First-principles data

At the r²SCAN + Boltzmann transport level, TiN/Ru(0001) interface with hcp Ru and a thin melt-quenched TiN layer (layer of 43 atoms per nm², mean of 2 samples, 101 Å² surface cell) (remark: this method missed its lab check; a learned potential made the layer; so thin a layer can crystallize, which makes the result depend on the cell) shows a diffuseness 1 - p of electron scattering (share of drift momentum lost, 0 if specular) of 0.670 and an added resistivity times thickness per surface of a thick film of 4.80 μΩ cm nm.
At the transition-state theory on rev-vdW-DF2//r²SCAN+rVV10 level, the reaction O-[C3H9Si]* + Hf(OtBu)4 → O-Hf(OtBu)3* + [C3H9Si]OtBu (Hf(OtBu)4 = tetrakis(tert-butoxo)hafnium) at a full inhibitor layer of (dimethylamino)trimethylsilane (bound by SiMe3(NMe2) + H* → SiC3H9* + C2H7N; 2.8 per nm²) on amorphous SiO2 surface with an OH density of 4.1 nm⁻² (1.45 nm² cell, gas at 10 Pa) (remark: not checked against measurements; one patch of a glass that a learned potential made; the slab has a lower form; with estimated vibrations) shows a log10 of the rate constant of the reaction from the adsorbed state in s⁻¹ (250 °C) of -20.5.
At the harmonic transition-state theory on RPBE//rev-vdW-DF2 level, the reaction cyclo[CH(SiH)CHCHCHCH]* → cyclo[CH(Si)CHCHCHCH]* + H* on Si-terminated IrSi(011) (axes b < a < c) shows a log10 of the forward rate constant in s⁻¹ (200 °C) of 12.7, a log10 of the forward rate constant in s⁻¹ (300 °C) of 12.8, a log10 of the forward rate constant in s⁻¹ (400 °C) of 12.9 and a log10 of the backward rate constant in s⁻¹ (300 °C, per site at unit coverages) of 12.1.
At the RPBE on r²SCAN+rVV10 geometries level, isolated Mo atom on substrate-free single-layer h-BN with a 21.8° misorientation tilt boundary of pentagons and heptagons having homonuclear N-N bonds (remark: not checked against measurements; the highest hop lies on one face, not in the crossing) shows a barrier to pass through the sheet from its deepest site of 2.58 eV.